{"formula": "In4Al3P4As3", "sg": "R3m, rhombohedral", "case": "at 0.5 gigapascals", "xc": "r²SCAN", "ΔV/V [%]": -0.543}
{"formula": "CuInSn", "sg": "P4mm", "case": "at 1 GPa", "xc": "GGA-PBEsol", "ΔV/V [%]": -1.466}
{"formula": "Re2GaC", "sg": "P63/mmc, hexagonal", "case": "at 5 gigapascals", "xc": "r²SCAN", "ΔV/V [%]": -1.713}
{"formula": "C13H10N4S5", "sg": "C2, monoclinic", "case": "at 0.5 gigapascals", "xc": "r2SCAN+D3(BJ)", "ΔV/V [%]": -3.764}
{"formula": "HfPt2S2Se4", "sg": "P3m1", "case": "at 1 GPa", "xc": "HSE06+D3", "ΔV/V [%]": -3.782}
{"formula": "alpha-Ti3C2Si", "case": "at 3 gigapascals", "xc": "r²SCAN", "ΔV/V [%]": -1.489}
{"formula": "Ir2Ni2Cu2AlGa5", "sg": "I4mm, tetragonal", "case": "at 16 gigapascals", "xc": "r²SCAN", "ΔV/V [%]": -7.288}
{"formula": "In4Al2N3Sb3", "sg": "P3m1, trigonal", "case": "at 1.5 gigapascals", "xc": "r2SCAN+rVV10", "ΔV/V [%]": -2.721}
{"formula": "YSc2Pd3", "sg": "P4/mmm, tetragonal", "case": "at 10 gigapascals", "xc": "r²SCAN", "ΔV/V [%]": -7.247}
{"formula": "Mo2Au", "sg": "I4/mmm, tetragonal", "case": "at 20 gigapascals", "xc": "r²SCAN", "ΔV/V [%]": -6.823}
{"formula": "ordered InAs0.2Sb0.8", "sg": "R-3m, rhombohedral", "case": "at 4 gigapascals", "xc": "r²SCAN", "ΔV/V [%]": -5.796}
{"formula": "WFe3Ni4", "sg": "I4/mmm, tetragonal", "case": "at 4 gigapascals", "xc": "GGA-PBEsol", "ΔV/V [%]": -1.660}
{"formula": "chromium titanium aluminium carbide (TiCr2AlC2)", "sg": "P63/mmc, hexagonal", "case": "at 5 gigapascals", "xc": "GGA-PBEsol", "ΔV/V [%]": -2.785}
{"formula": "La3SnN2", "sg": "I4/mmm", "case": "at 1 GPa", "xc": "r²SCAN", "ΔV/V [%]": -1.180}
{"formula": "C4Cl3CoO4Si", "sg": "R3, rhombohedral", "case": "at 4.5 gigapascals", "xc": "HSE06+D3", "ΔV/V [%]": -21.77}
{"formula": "Hf2Ni3CuAl2", "sg": "P3m1", "case": "at 9 GPa", "xc": "r²SCAN", "ΔV/V [%]": -4.862}
{"formula": "Pb5S2SeTe2", "sg": "I4mm, tetragonal", "case": "at 0.5 gigapascals", "xc": "r²SCAN", "ΔV/V [%]": -1.315}
{"formula": "HfZrNi2Si4", "sg": "P4mm", "case": "at 6 GPa", "xc": "r²SCAN", "ΔV/V [%]": -3.802}
{"formula": "Zr3TiS8", "sg": "R-3m", "case": "at 3 GPa", "xc": "HSE06+D3", "ΔV/V [%]": -8.575}
{"formula": "Mn2Rh5Cu", "sg": "I4/mmm, tetragonal", "case": "at 12 gigapascals", "xc": "GGA-PBEsol", "remark": "not the ground state", "ΔV/V [%]": -4.633}
{"formula": "Ba4TiRu3O12", "sg": "R-3m, rhombohedral", "case": "at 7.5 gigapascals", "xc": "r²SCAN", "ΔV/V [%]": -4.734}
{"formula": "Nb3Co8Pt", "sg": "P3m1", "case": "at 6 GPa", "xc": "r²SCAN", "ΔV/V [%]": -2.698}
{"formula": "C24H18N6", "sg": "P-1", "case": "at 0.5 GPa", "xc": "r2SCAN+D3(BJ)", "ΔV/V [%]": -3.899}
{"formula": "6H-Ba3SrTa2O9", "case": "at 3 gigapascals", "xc": "HSE", "ΔV/V [%]": -3.073}